Calculated properties

CuMgVO4 [Cmcm] by r2SCAN -> phonon free energy Fph(50 K) 67 meV per atom, phonon free energy Fph(100 K) 66 meV per atom, phonon free energy Fph(200 K) 56 meV per atom, phonon free energy Fph(298 K) 38 meV per atom, phonon free energy Fph(600 K) -52 meV per atom, phonon free energy Fph(1000 K) -225 meV per atom
Zn3Se2S [Cc] by r2SCAN -> phonon free energy Fph(50 K) 32 meV per atom, phonon free energy Fph(100 K) 28 meV per atom, phonon free energy Fph(200 K) 8 meV per atom, phonon free energy Fph(298 K) -22 meV per atom, phonon free energy Fph(600 K) -156 meV per atom, phonon free energy Fph(1000 K) -394 meV per atom
KInBr4 [Pnna] by r²SCAN+rVV10 -> phonon free energy Fph(50 K) 16 meV per atom, phonon free energy Fph(100 K) 7 meV per atom, phonon free energy Fph(200 K) -27 meV per atom, phonon free energy Fph(298 K) -73 meV per atom, phonon free energy Fph(600 K) -257 meV per atom, phonon free energy Fph(1000 K) -561 meV per atom
Zn2(BO3)(OH) [P2_1] by r2SCAN -> phonon free energy Fph(50 K) 114 meV per atom, phonon free energy Fph(100 K) 113 meV per atom, phonon free energy Fph(200 K) 104 meV per atom, phonon free energy Fph(298 K) 89 meV per atom, phonon free energy Fph(600 K) 13 meV per atom, phonon free energy Fph(1000 K) -138 meV per atom
ZnCr2Te4 [Fd-3m] by r²SCAN+rVV10 -> phonon free energy Fph(50 K) 26 meV per atom, phonon free energy Fph(100 K) 22 meV per atom, phonon free energy Fph(200 K) 0.0 meV per atom, phonon free energy Fph(298 K) -34 meV per atom, phonon free energy Fph(600 K) -179 meV per atom, phonon free energy Fph(1000 K) -431 meV per atom
Dy3NiAlS7 [P6_3] by r2SCAN -> phonon free energy Fph(50 K) 39 meV per atom, phonon free energy Fph(100 K) 35 meV per atom, phonon free energy Fph(200 K) 19 meV per atom, phonon free energy Fph(298 K) -7 meV per atom, phonon free energy Fph(600 K) -129 meV per atom, phonon free energy Fph(1000 K) -349 meV per atom
LiMgN [Pnma] by r2SCAN -> phonon free energy Fph(50 K) 75 meV per atom, phonon free energy Fph(100 K) 75 meV per atom, phonon free energy Fph(200 K) 70 meV per atom, phonon free energy Fph(298 K) 59 meV per atom, phonon free energy Fph(600 K) -9 meV per atom, phonon free energy Fph(1000 K) -155 meV per atom
HfBeSi [P6_3/mmc] by r2SCAN -> phonon free energy Fph(50 K) 64 meV per atom, phonon free energy Fph(100 K) 63 meV per atom, phonon free energy Fph(200 K) 53 meV per atom, phonon free energy Fph(298 K) 35 meV per atom, phonon free energy Fph(600 K) -55 meV per atom, phonon free energy Fph(1000 K) -230 meV per atom
KLaS2 [R-3m] by r²SCAN+rVV10 -> phonon free energy Fph(50 K) 29 meV per atom, phonon free energy Fph(100 K) 25 meV per atom, phonon free energy Fph(200 K) 5 meV per atom, phonon free energy Fph(298 K) -26 meV per atom, phonon free energy Fph(600 K) -163 meV per atom, phonon free energy Fph(1000 K) -406 meV per atom
A-site-ordered perovskite CaCu3Ti4O12 by r2SCAN -> phonon free energy Fph(50 K) 66 meV per atom, phonon free energy Fph(100 K) 65 meV per atom, phonon free energy Fph(200 K) 58 meV per atom, phonon free energy Fph(298 K) 43 meV per atom, phonon free energy Fph(600 K) -39 meV per atom, phonon free energy Fph(1000 K) -204 meV per atom
matlockite-type TbOCl by r2SCAN -> phonon free energy Fph(50 K) 46 meV per atom, phonon free energy Fph(100 K) 43 meV per atom, phonon free energy Fph(200 K) 28 meV per atom, phonon free energy Fph(298 K) 4 meV per atom, phonon free energy Fph(600 K) -109 meV per atom, phonon free energy Fph(1000 K) -318 meV per atom
Ba5Sb3 [P63/mcm] by r²SCAN+rVV10 -> phonon free energy Fph(50 K) 12 meV per atom, phonon free energy Fph(100 K) 1 meV per atom, phonon free energy Fph(200 K) -35 meV per atom, phonon free energy Fph(298 K) -84 meV per atom, phonon free energy Fph(600 K) -278 meV per atom, phonon free energy Fph(1000 K) -596 meV per atom
Cu2V2O7 [P-1] by r2SCAN -> phonon free energy Fph(50 K) 72 meV per atom, phonon free energy Fph(100 K) 70 meV per atom, phonon free energy Fph(200 K) 60 meV per atom, phonon free energy Fph(298 K) 43 meV per atom, phonon free energy Fph(600 K) -44 meV per atom, phonon free energy Fph(1000 K) -214 meV per atom
CaCoGe2O6 [C2/c] by r²SCAN+U -> phonon free energy Fph(50 K) 70 meV per atom, phonon free energy Fph(100 K) 69 meV per atom, phonon free energy Fph(200 K) 60 meV per atom, phonon free energy Fph(298 K) 45 meV per atom, phonon free energy Fph(600 K) -39 meV per atom, phonon free energy Fph(1000 K) -205 meV per atom
Ba2GeP2 [P2_1/c] by r²SCAN+rVV10 -> phonon free energy Fph(50 K) 28 meV per atom, phonon free energy Fph(100 K) 23 meV per atom, phonon free energy Fph(200 K) 0.0 meV per atom, phonon free energy Fph(298 K) -33 meV per atom, phonon free energy Fph(600 K) -179 meV per atom, phonon free energy Fph(1000 K) -432 meV per atom
C4H6CoO6 [P21/c] by r²SCAN+U+rVV10 -> phonon free energy Fph(50 K) 186 meV per atom, phonon free energy Fph(100 K) 185 meV per atom, phonon free energy Fph(200 K) 179 meV per atom, phonon free energy Fph(298 K) 169 meV per atom, phonon free energy Fph(600 K) 117 meV per atom, phonon free energy Fph(1000 K) 8 meV per atom
Hf2O(PO4)2 [Cmce] by r2SCAN -> phonon free energy Fph(50 K) 89 meV per atom, phonon free energy Fph(100 K) 88 meV per atom, phonon free energy Fph(200 K) 80 meV per atom, phonon free energy Fph(298 K) 66 meV per atom, phonon free energy Fph(600 K) -10 meV per atom, phonon free energy Fph(1000 K) -162 meV per atom
tetragonal Ta [P4_2/mnm] by r2SCAN -> phonon free energy Fph(50 K) 23 meV per atom, phonon free energy Fph(100 K) 18 meV per atom, phonon free energy Fph(200 K) -5 meV per atom, phonon free energy Fph(298 K) -41 meV per atom, phonon free energy Fph(600 K) -192 meV per atom, phonon free energy Fph(1000 K) -453 meV per atom
CrRhBr6 [C2] by r²SCAN+U+rVV10 -> phonon free energy Fph(50 K) 27 meV per atom, phonon free energy Fph(100 K) 22 meV per atom, phonon free energy Fph(200 K) 0.0 meV per atom, phonon free energy Fph(298 K) -33 meV per atom, phonon free energy Fph(600 K) -178 meV per atom, phonon free energy Fph(1000 K) -430 meV per atom
Cu2MgSiSe4 [I-42m] by r2SCAN -> phonon free energy Fph(50 K) 33 meV per atom, phonon free energy Fph(100 K) 28 meV per atom, phonon free energy Fph(200 K) 8 meV per atom, phonon free energy Fph(298 K) -22 meV per atom, phonon free energy Fph(600 K) -158 meV per atom, phonon free energy Fph(1000 K) -397 meV per atom
Li5NbO5 [C2/c] by r2SCAN -> phonon free energy Fph(50 K) 74 meV per atom, phonon free energy Fph(100 K) 73 meV per atom, phonon free energy Fph(200 K) 67 meV per atom, phonon free energy Fph(298 K) 54 meV per atom, phonon free energy Fph(600 K) -19 meV per atom, phonon free energy Fph(1000 K) -171 meV per atom
Sr2Pd2Al [Fdd2] by r2SCAN -> phonon free energy Fph(50 K) 22 meV per atom, phonon free energy Fph(100 K) 16 meV per atom, phonon free energy Fph(200 K) -11 meV per atom, phonon free energy Fph(298 K) -48 meV per atom, phonon free energy Fph(600 K) -208 meV per atom, phonon free energy Fph(1000 K) -479 meV per atom
SrCu3O4 [Cmmm] by r2SCAN -> phonon free energy Fph(50 K) 54 meV per atom, phonon free energy Fph(100 K) 52 meV per atom, phonon free energy Fph(200 K) 40 meV per atom, phonon free energy Fph(298 K) 20 meV per atom, phonon free energy Fph(600 K) -82 meV per atom, phonon free energy Fph(1000 K) -272 meV per atom
HoSI [Pmmn] by r²SCAN+rVV10 -> phonon free energy Fph(50 K) 25 meV per atom, phonon free energy Fph(100 K) 18 meV per atom, phonon free energy Fph(200 K) -8 meV per atom, phonon free energy Fph(298 K) -46 meV per atom, phonon free energy Fph(600 K) -203 meV per atom, phonon free energy Fph(1000 K) -472 meV per atom
Sc6NbO12 [R-3] by r2SCAN -> phonon free energy Fph(50 K) 63 meV per atom, phonon free energy Fph(100 K) 62 meV per atom, phonon free energy Fph(200 K) 53 meV per atom, phonon free energy Fph(298 K) 37 meV per atom, phonon free energy Fph(600 K) -48 meV per atom, phonon free energy Fph(1000 K) -218 meV per atom
CuUO4 [P21/c] by r2SCAN -> phonon free energy Fph(50 K) 59 meV per atom, phonon free energy Fph(100 K) 57 meV per atom, phonon free energy Fph(200 K) 45 meV per atom, phonon free energy Fph(298 K) 26 meV per atom, phonon free energy Fph(600 K) -71 meV per atom, phonon free energy Fph(1000 K) -256 meV per atom
C3H5NS2 [P-1] by r²SCAN+rVV10 -> phonon free energy Fph(50 K) 203 meV per atom, phonon free energy Fph(100 K) 201 meV per atom, phonon free energy Fph(200 K) 194 meV per atom, phonon free energy Fph(298 K) 182 meV per atom, phonon free energy Fph(600 K) 127 meV per atom, phonon free energy Fph(1000 K) 17 meV per atom
Sc(NH3)Cl3 [P-1] by r²SCAN+rVV10 -> phonon free energy Fph(50 K) 147 meV per atom, phonon free energy Fph(100 K) 144 meV per atom, phonon free energy Fph(200 K) 131 meV per atom, phonon free energy Fph(298 K) 111 meV per atom, phonon free energy Fph(600 K) 19 meV per atom, phonon free energy Fph(1000 K) -150 meV per atom
Ga2(HPO3)3 [P6_3/m] by r2SCAN -> phonon free energy Fph(50 K) 123 meV per atom, phonon free energy Fph(100 K) 122 meV per atom, phonon free energy Fph(200 K) 115 meV per atom, phonon free energy Fph(298 K) 103 meV per atom, phonon free energy Fph(600 K) 38 meV per atom, phonon free energy Fph(1000 K) -95 meV per atom
Nb3AsTe3 [P63/m] by r2SCAN -> phonon free energy Fph(50 K) 29 meV per atom, phonon free energy Fph(100 K) 25 meV per atom, phonon free energy Fph(200 K) 5 meV per atom, phonon free energy Fph(298 K) -26 meV per atom, phonon free energy Fph(600 K) -164 meV per atom, phonon free energy Fph(1000 K) -407 meV per atom
Cu4Al [P2_13] by r2SCAN -> phonon free energy Fph(50 K) 34 meV per atom, phonon free energy Fph(100 K) 31 meV per atom, phonon free energy Fph(200 K) 14 meV per atom, phonon free energy Fph(298 K) -13 meV per atom, phonon free energy Fph(600 K) -140 meV per atom, phonon free energy Fph(1000 K) -367 meV per atom
Y6MnSi2S14 [P3] by r2SCAN -> phonon free energy Fph(50 K) 42 meV per atom, phonon free energy Fph(100 K) 39 meV per atom, phonon free energy Fph(200 K) 25 meV per atom, phonon free energy Fph(298 K) 1 meV per atom, phonon free energy Fph(600 K) -114 meV per atom, phonon free energy Fph(1000 K) -324 meV per atom